{"formula": "monoclinic lead pyrotantalate (Pb2Ta2O7)", "sg": "C2/c, no. 15", "case": "(100) surface", "xc": "r2SCAN+rVV10", "surface formation energy [J/m2]": 0.80}
{"formula": "tetragonal Rb8Pd3PtGe4O16 (111) surface", "sg": "P-4, no. 81", "xc": "DFT-r2SCAN", "surface formation energy [J/m2]": 0.42}
{"formula": "rhombohedral SrBiAlTiO6 (01-12) surface", "sg": "R3, no. 146", "xc": "DFT-r2SCAN", "surface formation energy [J/m2]": 0.98}
{"formula": "cubic La4Ge3 (310) surface", "sg": "I-43d, no. 220", "xc": "r2SCAN+rVV10", "surface formation energy [J/m2]": 1.19}
{"formula": "InHf3S6", "sg": "R-3m", "case": "(0001) surface", "xc": "r2SCAN+rVV10", "surface formation energy [J/m2]": 0.16}
{"formula": "trigonal barium aluminum silicate (BaAl2Si2O8)", "sg": "P-3, no. 147", "case": "(01-11) surface", "xc": "DFT-r2SCAN", "surface formation energy [J/m2]": 0.92}
{"formula": "monoclinic Cu2SiSe3 (110) surface", "sg": "Cc, no. 9", "xc": "r2SCAN+rVV10", "surface formation energy [J/m2]": 0.52}
{"formula": "Cu3Ga9O16", "sg": "P-1", "case": "(001) surface", "xc": "r2SCAN+U+rVV10", "surface formation energy [J/m2]": 1.73}
{"formula": "trigonal ZnH(OH)", "sg": "P3m1, no. 156", "case": "(11-21) surface", "xc": "DFT-r2SCAN", "surface formation energy [J/m2]": 0.32}
{"formula": "rhombohedral Cs4PbMg3I12 (10-14) surface", "sg": "R-3m, no. 166", "xc": "DFT-r2SCAN", "surface formation energy [J/m2]": 0.11}
{"formula": "monoclinic IrTa7Nb7ReO40 (101) surface", "sg": "Cm, no. 8", "xc": "DFT-r2SCAN", "remark": "may be polar", "surface formation energy [J/m2]": 0.73}
{"formula": "trigonal Rh2WO6 (11-22) surface", "sg": "P-31m, no. 162", "xc": "DFT-PBEsol", "surface formation energy [J/m2]": 1.45}
{"formula": "cubic HfZrRu2 (100) surface", "sg": "Fm-3m, no. 225", "xc": "DFT-r2SCAN", "surface formation energy [J/m2]": 2.54}
{"formula": "monoclinic V5Si12 (001) surface", "sg": "C2, no. 5", "xc": "DFT-r2SCAN", "surface formation energy [J/m2]": 0.42}
{"formula": "scheelite-type CaMoO4", "sg": "I41/a", "case": "(001) surface", "xc": "r2SCAN+rVV10", "surface formation energy [J/m2]": 0.72}
{"formula": "orthorhombic YNiGa (101) surface", "sg": "Pnma, no. 62", "case": "spin-restricted", "xc": "DFT-r2SCAN", "surface formation energy [J/m2]": 1.15}